bare rutile SnO2(110), ordered monolayer of the thiol C12H26S (R-SH → RS* + H*, R = dodecyl, H* on a surface anion), 2.33 molecules/nm², 1 per cell by rev-vdW-DF2 (remark: not checked against measurements; sensitive to the slab's thickness) -> monolayer formation energy per molecule from the uncoated substrate and the vapor (negative values favorable) -2.87 eV, ΔE_rxn per unit area (vs uncoated surface + gas, negative if exothermic) -6.7 eV/nm²
gas-phase reaction of Ir(acac)(CO)2 with BH3 to give IrH(CO)2 and BH2OC(CH3)(CHC(CH3)(O)) by ligand exchange, acac: acetylacetonate by PW6B95-D3(BJ)//ωB97X-D3(BJ) (remark: not checked against measurements) -> enthalpy of reaction at 298 K -0.6 kJ mol⁻¹
Si0.5Ge0.5(100)-(2×1), with one F on each dimer atom, etch step (*Si)SiF3 + F(g) → *Si• + SiF4(g) (F• breaking the last Si-Si back bond; once the site has reacted with 2 F2), at a site where one Si atom starts bonded to F at 1.56, F at 1.59, F at 1.60, Si at 2.34 Å, 1.22 nm² cell by HSE06-D3(BJ)//r2SCAN+rVV10 (remark: not checked against measurements; its electronic state is in doubt; one random arrangement of the alloy) -> reaction energy from the separated reactants to the adsorbed products, before desorption -4.55 eV, E_des of the gaseous product 0.49 eV
transformation of Si(NH2)2(OSiH3)(NHSiH3) plus H2O into SiH3(NH2) plus Si(OH)(NH2)2(OSiH3) under aqueous conditions, undissociated species, c = 1 mol/L, pure H2O as implicit solvent only by LC-ωPBE-D3(BJ)/SMD//B3LYP-D4 (remark: checked against only a few measurements) -> ΔG at 25 °C -31.8 kJ mol⁻¹
alpha-Al2O3 (No. 167), vacancy-carbon pair (VO–CO), charge 0, C1 symmetry, local vibrational mode: the highest of 2 by HSE06 at r2SCAN's lattice (remark: its lab check passed, but had no case like this) -> ω_harm 1061 cm-1
wurtzite GaN (No. 186), cerium atom occupying a gallium lattice site (CeGa), Δμi = 0 for all elements, relative to the elemental phases by rev-vdW-DF2 with HSE06 band edges (remark: not checked against measurements) -> formation energy with the Fermi level at midgap -0.08 eV, lowest-formation-energy charge state at midgap 1 e
pristine RuAl (110) facet, surface Ru atom (bonded to 6 Al and 4 Ru, and to Br of the adsorbate; level with the adsorbate-free surface's top heavy atom; one of 3 alike) beside reacted SiBr4 (split into BrSi (on Ru), 2 × Br (on Al and Ru) and Br (on Ru)), θ = 1.00 nm⁻² by RPBE ΔSCF on r2SCAN+rVV10 geometries (remark: its lab check passed, but had no case like this; its calibration, in a metal, may not carry over; other products may be lower) -> Ru 3d5/2 binding energy (referenced to the Fermi level, calibrated to one measured line) 278.76 eV
gaseous ReH3, name: rhenium trihydride by r2SCAN-D4//ωB97X-D3(BJ) (remark: not checked against measurements; a ground state's spin is unsure; the ion may have a lower form) -> adiabatic electron affinity EA_ad 1.13 eV
single H substituting for one O in amorphous In–Ga oxide of composition In:Ga = 1:1, site mean by r2SCAN + transition-state theory (remark: a learned potential made the glass; not checked against measurements; in r2SCAN it would probably ionise first at some sites) -> order of magnitude (log10) of the per-second rate of the lowest-barrier hop from H on metal to hydroxyl at 100 °C, charge +1 -1.0, order of magnitude (log10) of the per-second rate of the lowest-barrier hop from H on metal to hydroxyl at 250 °C, charge +1 3.0, order of magnitude (log10) of the per-second rate of the lowest-barrier hop from H on metal to hydroxyl at 400 °C, charge +1 5.3
amorphous oxide of In and Ga in the atomic ratio 1:5, O atom (bonded to 3 Ga; 2.60 Å from the defect) at an O vacancy holding one H (charge +1; as H on metal; the missing O was bonded to 3 Ga; nearest metals Ga at 1.8 Å, Ga at 2.2 Å, Ga at 2.3 Å, Ga at 2.8 Å and Ga at 3.4 Å) by HSE06 on r2SCAN geometries (remark: such values missed their lab check; a learned potential made the glass) -> C_Q(¹⁷O) 3.95 MHz
Rh(111): cyclo[CCCH2CHCHCHCH2CH]* → cyclo[CCCH2CHCHCCH2CH]* + H* by r2SCAN+rVV10//rev-vdW-DF2 (remark: the same calculation in rev-vdW-DF2 missed its lab check; the slab's lower magnetic state isn't used) -> forward barrier Ea,fwd, referenced to the adsorbed reactant 0.59 eV
wurtzite AlN with Lu on 25% of the cation sites, stress-free, one quasi-random Al36Lu12N48 cell, lowest unconstrained path found for polarization reversal in 48 formula units by DFT-PBEsol (remark: not checked against measurements) -> ferroelectric switching barrier 70.3 meV per formula unit
wurtzite-type AlN with strontium substituted on 4.17% and germanium on 4.17% of the cation sites, fully relaxed, single Al44Sr2Ge2N48 SQS by DFT-PBEsol (remark: not checked against measurements) -> unit-cell dimension a 3.147 Å, unit-cell dimension along the c axis 5.038 Å
thermal ALD of PtSi on Si-terminated PtSi(011) (axes b < a < c) from Pt(MeCp)(CH3)3, then SiH2Cl2, doses: 10 Pa for 2 s then 100 Pa for 10 s, with 5 s purges by a mean-field microkinetic model on rev-vdW-DF2 (worse than guessing on published processes) (remark: this model missed its lab check; growth from the precursor alone may be false; the model has no sink for the precursor's carbon, so any that stays limits growth; some by-products' volatility is assumed; saturation is unsure, as dense layers rebuild the surface; no growth of PtSi, with solid SiC favoured; that may be false, as this functional puts deposition too far uphill) -> net Pt deposition per ALD cycle at 100 °C 0.00 atoms/nm², net Si deposition per ALD cycle at 100 °C 0.00 atoms/nm²
monoclinic HfO2, iridium atom occupying a hafnium lattice site (IrHf) by r2SCAN with HSE06 band edges (remark: such peaks were too low in GaN) -> PL peak position for radiative electron capture by the 0 charge state 2.22 eV
InGaZnO4 in the amorphous state, Ga atom (with a share of the trapped electrons; neighbours O at 1.89, 1.90 and 1.95 Å; nearest metal Zn at 2.42 Å; 1.75 Å from the defect) at an O vacancy (charge 0; the missing O was bonded to 1 In, 1 Ga and 1 Zn; nearest metals Zn at 1.7 Å, Ga at 1.7 Å, In at 2.5 Å, Ga at 2.6 Å and In at 2.9 Å) by DFT (r2SCAN) (remark: not checked against measurements; a learned potential made the glass; includes a lasting rearrangement of the glass; with the core hole its sign may differ) -> ΔEB(Ga 1s, initial state) with respect to the pristine-film Ga average -0.26 eV, ΔEB(Ga 1s, initial state) with respect to the same site in the defect-free cell -0.09 eV
t-Hf0.5Zr0.5O2 (P42/nmc), epitaxially strained to the (111) plane of the polar phase at -2% biaxial strain, in its own lowest-energy orientation, single Hf16Zr16O64 SQS by DFT (r2SCAN) (remark: the same calculation in r2SCAN+rVV10 missed its lab check; the tetragonal cell is distorted, and is tetragonal only on average) -> film energy relative to the polar orthorhombic phase (Pca2_1) film 16.7 meV per formula unit
gas-phase reaction e + InCl2(NSi2H6) → NSi2H6⁺ + InCl2⁻ + e (ion-pair formation, rearranged cation) by ωB97M-V//ωB97X-D3(BJ) (remark: not checked against measurements) -> thermochemical threshold at 0 K 5.65 eV
native copper oxide modeled as Cu2O(100) with 5.6 bridging OH nm⁻², reaction Ru(chd)(CO)3 → C9H7O3Ru* + H* (by C-H scission; Ru(chd)(CO)3 = tricarbonyl(1,3-cyclohexadiene)ruthenium), lateral cell area: 1.43 nm² by r2SCAN+rVV10 -> qB(reacting Cu, TS) from Bader charge analysis 0.62 e, qB(reacting O, TS) from Bader charge analysis -1.18 e, qB(reacting C, TS) from Bader charge analysis -0.36 e, qB(reacting H, TS) from Bader charge analysis 0.43 e
amorphous oxide of In and Ga in the atomic ratio 1:2, Ga atom (bonded to 4 O; 3.04 Å from the defect) at an O vacancy holding two H (charge +2; as one H on metal and a hydroxyl; the missing O was bonded to 4 Ga; nearest metals Ga at 1.8 Å, Ga at 2.0 Å, Ga at 2.2 Å, Ga at 2.2 Å and Ga at 3.3 Å) by HSE06 on r2SCAN geometries (remark: such values missed their lab check; a learned potential made the glass) -> C_Q(⁷¹Ga) 11.9 MHz
the Σ25 (430)[001] symmetric tilt grain boundary in CsCl-type RhAl by PBEsol + Landauer transport (remark: the same calculation in r2SCAN missed its lab check on pure metals' clean boundaries) -> area-specific resistance 1.96 fΩ m², 1 − T̄ (T̄ = mean electron transmission probability) 45.7 %, Landauer conductance per unit area 0.2332 ×10¹⁵ S/m²
an isolated pair of neutral Mg and Ca atoms, lowest electronic state found, spin-unrestricted by scalar-relativistic CCSD(T) (remark: less sure, as one determinant describes the pair poorly; unlike r2SCAN's) -> number of spin-up minus spin-down electrons with the atoms 2.4 Å apart 0.00, number of spin-up minus spin-down electrons with the atoms 2.6 Å apart 0.00, number of spin-up minus spin-down electrons with the atoms 2.8 Å apart 0.00
gaseous GaBrI, name: bromoiodogallium by ωB97X-D3(BJ) -> internuclear separation R(Ga–Br) 2.301 Å, internuclear separation R(Ga–I) 2.489 Å, Br–Ga–I angle 119 °
amorphous mixed oxide of indium, gallium and zinc in the atomic proportions 1:1:4, Zn atom (bonded to 4 O; 3.30 Å from the defect) at an O vacancy (charge 0; the missing O was bonded to 4 Zn; nearest metals Zn at 1.5 Å, Zn at 1.8 Å, Zn at 1.9 Å, Zn at 2.8 Å and Zn at 3.3 Å) by DFT (r2SCAN) (remark: such values missed their lab check; a learned potential made the glass) -> nuclear quadrupole coupling constant C_Q of ⁶⁷Zn 24.8 MHz, electric field gradient asymmetry parameter 0.43
WSi2 (No. 139), isolated [100] wire in vacuum, 1.06 nm in diameter,, 21 atoms per unit cell, composition W7Si14, T = 300 K, transport along the wire axis, projected onto atomic spheres by DFT (r2SCAN) (remark: magnetic here, unlike the bulk, perhaps spuriously; functionals differ widely on its moments; its moments gain little, and may vanish with more k-points) -> proportion of the total ballistic conductance G_bal on atoms with reduced coordination 80.0 %
8-layer WSe2 with AbA BcB CaC AbA BcB CaC AbA BcB stacking, site order: bottom to top, uppercase = anion by rev-vdW-DF2 (remark: not checked against measurements) -> interlayer distance between the facing atomic planes of layers 7 and 8 from the bottom 3.182 Å
otherwise H-covered Si(001)-2×1, band of the symmetric C-H stretch of CH3 bonded to Ge (one mode per cell) at the reacting site after the step SiH3CH3(g) → SiH3* + CH3* (at the two atoms of one dimer (bare Ge and bare Ge)), 2.4 nm² cell by r2SCAN+rVV10 (remark: the product may have lower forms) -> harmonic vibrational wavenumber ν̃ 3028 cm-1, anharmonic wavenumber ν̃_anh (Morse approximation) 2899 cm-1, ν̃_harm with H replaced by ²H 2169 cm-1
transformation of S(O)2(OH)(OOH) plus Si(OH)(SiH3)3 into H2SO4 plus Si(OH)(SiH3)2(OSiH3) under aqueous conditions, undissociated species, c = 1 mol/L, pure H2O as implicit solvent only by r2SCAN-D4/SMD//B3LYP-D4 (remark: checked against only a few measurements) -> ΔG at 25 °C -518.2 kJ mol⁻¹
CoSi2, A-type step on the (111) surface, CaF₂ structure, non-reconstructed, from vicinal (223) with monolayer steps separated by 15.2 Å terraces, complete Si–Co–Si sandwich on top, step-edge termination with the third lowest PBEsol energy midway between the Si-rich and Co-rich limits, fewest neighbors on Co (4), 1 fewer Si per edge repeat than bulk and terraces account for by DFT-PBEsol (remark: the same calculation in r2SCAN+rVV10 missed its lab check) -> step formation energy per period at chemical potentials midway between the elemental limits 1543 meV, step formation energy β per unit length (chemical potentials halfway between the elemental limits) 410.6 meV/Å, cobalt-rich step-edge formation energy per repeat (μ_Co at its pure-element value) 1105 meV, silicon-rich step-edge formation energy per repeat (μ_Si at its pure-element value) 1980 meV
initially bare C-type (bixbyite) In2O3(111) after HBr adsorption to a surface coverage of 5.1 per square nanometer, lateral cell area of 1.78 nm² by rev-vdW-DF2//r2SCAN+rVV10 (remark: a rebuilt layer, which a real surface needn't reach) -> modification-induced vacuum level shift, measured against the potential deep inside the slab 1.00 eV
CH2CCHC adsorbed on Co/Si-terminated CoSi(100) precovered with 13.7 Si per nm², 1.17 nm² cell by r2SCAN+rVV10//rev-vdW-DF2 (remark: the same calculation in rev-vdW-DF2 missed its lab check on clean surfaces; the slab's lower magnetic state isn't used) -> ΔE_form (ref. CH4(g) and H2(g)) 5.52 eV, shift in adsorption energy vs. the clean surface (positive if weaker) 0.21 eV
an O vacancy near the interface of amorphous SiO2 on amorphous InGaZnO4, 2.2 Å into the amorphous InGaZnO4 from interface 2 by DFT (r2SCAN) (remark: one site in one model; shallow levels aren't counted; the defect moves or rebonds away from this site; a lower structure may be missing) -> q for E_VBM ≤ EF ≤ E_CBM in a-InGaZnO4 2 e